Computed values

At the HSE06@PBE level, orthorhombic Al2GaAs3 (010) (Imm2, #44) (d_slab = 6.0 Å) shows a valence band maximum below the vacuum level of 5.54 eV.